Computed values

Crystal & Space group & Functional & Result \\
\hline
monoclinic ZrSnS$_{4}$ & Cm, #8 & r²SCAN+D3(BJ) & density ρ 4.046 g/cc; avg. NN distance r$_{NN}$ 2.553 Å; cell length a 24.54 Å; lattice parameter b 3.654 Å; c-axis lattice parameter 6.413 Å; angle between the a and c axes of the conventional cell 105.1 ° \\
LiAgPb2Te2F2 & P-4m2 & hybrid DFT (HSE06) & density ρ 7.610 g/cc; avg. NN distance r$_{NN}$ 2.710 Å; average distance between Ag and its 8 nearest neighbours 2.934 Å; average distance between Li and its 8 nearest neighbours 2.934 Å \\
monoclinic GaAlInN$_{3}$ & Cc, #9 & DFT (r2SCAN) & density ρ 5.707 g/cc; avg. NN distance r$_{NN}$ 1.940 Å; cell length a 5.656 Å; lattice parameter b 9.811 Å; c-axis lattice parameter 5.656 Å; angle between the a and c axes of the conventional cell 109.9 ° \\
orthorhombic Cu$_{2}$LaSbO$_{2}$SSe & Imm2, #44 & hybrid DFT (HSE06) & density ρ 6.596 g/cc; avg. NN distance r$_{NN}$ 2.324 Å; cell length a 5.481 Å; lattice parameter b 5.526 Å; c-axis lattice parameter 17.65 Å; average distance between Sb and its 4 nearest neighbours 2.145 Å \\
triclinic Mo$_{4}$S$_{6}$TeSe & P1, #1 & HSE06+D3 & density ρ 5.719 g/cc; avg. NN distance r$_{NN}$ 2.415 Å; cell length a 6.373 Å; lattice parameter b 6.373 Å; c-axis lattice parameter 6.702 Å; average distance between Te and its 3 nearest neighbours 2.679 Å \\
monoclinic Y$_{3}$Sc$_{2}$AlIn$_{2}$N$_{8}$ & P2/m, #10 & DFT-PBEsol & density ρ 6.060 g/cc; avg. NN distance r$_{NN}$ 2.254 Å; cell length a 5.682 Å; lattice parameter b 3.302 Å; c-axis lattice parameter 10.74 Å; angle between the a and c axes of the conventional cell 99.69 ° \\
orthorhombic CdHg$_{3}$S$_{2}$TeSe & Amm2, #38 & DFT (r2SCAN) & density ρ 7.015 g/cc; avg. NN distance r$_{NN}$ 2.620 Å; cell length a 4.354 Å; lattice parameter b 8.705 Å; c-axis lattice parameter 12.30 Å; average distance between Te and its 4 nearest neighbours 2.786 Å \\
triclinic In$_{4}$Al$_{4}$AsP$_{5}$Sb$_{2}$ & P1, #1 & hybrid DFT (HSE06) & density ρ 4.288 g/cc; avg. NN distance r$_{NN}$ 2.472 Å; cell length a 7.163 Å; lattice parameter b 8.268 Å; c-axis lattice parameter 8.319 Å; average distance between P and its 4 nearest neighbours 2.491 Å \\
orthorhombic BaPb$_{4}$S$_{5}$ & Immm, #71 & hybrid DFT (HSE06) & density ρ 6.737 g/cc; avg. NN distance r$_{NN}$ 2.970 Å; cell length a 4.271 Å; lattice parameter b 6.059 Å; c-axis lattice parameter 21.46 Å; average distance between S and its 6 nearest neighbours 3.029 Å \\
trigonal Ta$_{4}$Mn$_{6}$NiAu & P$\bar{3}$m1, #164 & DFT (r2SCAN) & density ρ 13.57 g/cc; avg. NN distance r$_{NN}$ 2.470 Å; cell length a 4.750 Å; c-axis lattice parameter 8.195 Å; average distance between Au and its 12 nearest neighbours 2.689 Å; average distance between Ni and its 12 nearest neighbours 2.625 Å \\
cubic ZrFePd$_{4}$ & F$\bar{4}$3m, #216 & DFT (r2SCAN) & density ρ 9.695 g/cc; avg. NN distance r$_{NN}$ 2.732 Å; cell length a 7.321 Å; average distance between Pd and its 6 nearest neighbours 2.588 Å \\
orthorhombic Bi$_{4}$SeTe$_{5}$ & Imm2, #44 & DFT (r2SCAN) & density ρ 7.767 g/cc; avg. NN distance r$_{NN}$ 3.078 Å; cell length a 4.397 Å; lattice parameter b 6.381 Å; c-axis lattice parameter 23.67 Å; average distance between Bi and its 6 nearest neighbours 3.196 Å \\
monoclinic Fe$_{2}$S$_{3}$N & Pm, #6 & DFT-PBEsol & density ρ 5.309 g/cc; avg. NN distance r$_{NN}$ 1.988 Å; cell length a 4.243 Å; lattice parameter b 3.161 Å; c-axis lattice parameter 5.175 Å; angle between the a and c axes of the conventional cell 90.43 ° \\
monoclinic Au$_{2}$Ag$_{2}$Sn & C2/c, #15 & DFT-PBEsol & density ρ 13.47 g/cc; avg. NN distance r$_{NN}$ 2.878 Å; lattice parameter b 5.183 Å; average distance between Sn and its 12 nearest neighbours 2.954 Å \\
monoclinic La$_{6}$PdPt$_{3}$Ge$_{4}$ & C2, #5 & DFT (r2SCAN) & density ρ 8.459 g/cc; avg. NN distance r$_{NN}$ 2.800 Å; cell length a 6.186 Å; lattice parameter b 18.63 Å; c-axis lattice parameter 6.186 Å; angle between the a and c axes of the conventional cell 90.97 ° \\
orthorhombic Ru$_{4}$IrPtNi$_{2}$Al$_{8}$ & Fmm2, #42 & DFT (r2SCAN) & density ρ 8.950 g/cc; avg. NN distance r$_{NN}$ 2.530 Å; cell length a 6.081 Å; lattice parameter b 8.266 Å; c-axis lattice parameter 16.61 Å; average distance between Pt and its 14 nearest neighbours 2.748 Å \\
orthorhombic Cu$_{4}$Ni$_{2}$InSn & Imma, #74 & DFT (r2SCAN) & density ρ 9.352 g/cc; avg. NN distance r$_{NN}$ 2.586 Å; cell length a 5.588 Å; lattice parameter b 5.594 Å; c-axis lattice parameter 13.75 Å; average distance between Sn and its 12 nearest neighbours 2.671 Å \\
monoclinic Ca$_{2}$IrGaO$_{6}$ & C2/m, #12 & DFT (r2SCAN) & density ρ 6.401 g/cc; avg. NN distance r$_{NN}$ 2.036 Å; cell length a 9.396 Å; lattice parameter b 5.422 Å; c-axis lattice parameter 5.485 Å; angle between the a and c axes of the conventional cell 125.6 ° \\
tetragonal Ta$_{5}$VNi$_{2}$ & P$\bar{4}$m2, #115 & DFT (r2SCAN) & density ρ 14.23 g/cc; avg. NN distance r$_{NN}$ 2.564 Å; cell length a 5.035 Å; c-axis lattice parameter 4.941 Å; average distance between Ta and its 14 nearest neighbours 2.908 Å; average distance between V and its 14 nearest neighbours 2.906 Å \\
orthorhombic Fe$_{9}$AlGa$_{2}$ & Immm, #71 & DFT-PBEsol & density ρ 8.147 g/cc; avg. NN distance r$_{NN}$ 2.449 Å; cell length a 4.005 Å; lattice parameter b 5.665 Å; c-axis lattice parameter 12.02 Å; average distance between Ga and its 8 nearest neighbours 2.452 Å \\
cubic CdGdPd$_{2}$ & Fm$\bar{3}$m, #225 & DFT-PBEsol & density ρ 10.61 g/cc; avg. NN distance r$_{NN}$ 2.906 Å; average distance between Gd and its 14 nearest neighbours 3.098 Å \\
tetragonal TiNiCo$_{2}$Al$_{10}$ & I4/mmm, #139 & DFT (r2SCAN) & density ρ 3.998 g/cc; avg. NN distance r$_{NN}$ 2.468 Å; cell length a 5.715 Å; c-axis lattice parameter 12.57 Å; average distance between Ti and its 12 nearest neighbours 2.774 Å; average distance between Ni and its 12 nearest neighbours 2.778 Å \\
MoWPt2 & C2/m & DFT (r2SCAN) & density ρ 18.25 g/cc; avg. NN distance r$_{NN}$ 2.738 Å; cell length a 8.971 Å; lattice parameter b 5.476 Å; c-axis lattice parameter 6.690 Å; angle between the a and c axes of the conventional cell 132.1 ° \\
monoclinic MgCdHg$_{8}$S$_{8}$Se$_{2}$ & C2, #5 & DFT (r2SCAN) & density ρ 6.790 g/cc; avg. NN distance r$_{NN}$ 2.551 Å; cell length a 5.963 Å; lattice parameter b 29.66 Å; c-axis lattice parameter 5.962 Å; angle between the a and c axes of the conventional cell 90.01 ° \\
hexagonal Zr$_{6}$AlGaP & P$\bar{6}$, #174 & DFT (r2SCAN) & density ρ 6.153 g/cc; avg. NN distance r$_{NN}$ 2.802 Å; cell length a 7.517 Å; c-axis lattice parameter 3.723 Å; average distance between Al and its 9 nearest neighbours 2.941 Å; average distance between Ga and its 9 nearest neighbours 2.911 Å \\
orthorhombic Al$_{2}$InGaP$_{3}$Sb & Amm2, #38 & hybrid DFT (HSE06) & density ρ 3.967 g/cc; avg. NN distance r$_{NN}$ 2.420 Å; cell length a 4.059 Å; lattice parameter b 8.145 Å; c-axis lattice parameter 11.48 Å; average distance between In and its 4 nearest neighbours 2.572 Å \\
monoclinic Hf$_{2}$Zr$_{3}$BN$_{4}$ & C2/m, #12 & DFT (r2SCAN) & density ρ 9.409 g/cc; avg. NN distance r$_{NN}$ 2.275 Å; cell length a 10.34 Å; lattice parameter b 4.598 Å; c-axis lattice parameter 7.317 Å; angle between the a and c axes of the conventional cell 134.9 ° \\
InB3N3P & Amm2 & r²SCAN+D3(BJ) & density ρ 2.386 g/cc; avg. NN distance r$_{NN}$ 1.590 Å; average distance between In and its 5 nearest neighbours 2.347 Å \\
ordered Rb$_{2}$Se$_{0.25}$S$_{0.25}$Te$_{0.5}$ & P2/m, No. 10 & DFT (r2SCAN) & density ρ 3.118 g/cc; avg. NN distance r$_{NN}$ 3.466 Å; cell length a 10.09 Å; lattice parameter b 5.827 Å; c-axis lattice parameter 10.09 Å; angle between the a and c axes of the conventional cell 109.5 ° \\
trigonal Ti$_{3}$NbS$_{8}$ & P$\bar{3}$m1, #164 & r²SCAN+D3(BJ) & density ρ 3.586 g/cc; avg. NN distance r$_{NN}$ 2.423 Å; cell length a 6.781 Å; c-axis lattice parameter 5.733 Å; average distance between Ti and its 6 nearest neighbours 2.422 Å; average distance between Nb and its 6 nearest neighbours 2.452 Å \\
orthorhombic Mo$_{5}$WGe$_{6}$Si$_{6}$ & Amm2, #38 & DFT (r2SCAN) & density ρ 8.239 g/cc; avg. NN distance r$_{NN}$ 2.610 Å; cell length a 4.615 Å; lattice parameter b 13.85 Å; c-axis lattice parameter 7.994 Å; average distance between W and its 10 nearest neighbours 2.660 Å \\
monoclinic Zr$_{4}$TiO$_{5}$ & C2/m, #12 & DFT (r2SCAN) & density ρ 6.239 g/cc; avg. NN distance r$_{NN}$ 2.171 Å; cell length a 9.898 Å; lattice parameter b 4.427 Å; c-axis lattice parameter 6.261 Å; angle between the a and c axes of the conventional cell 107.0 ° \\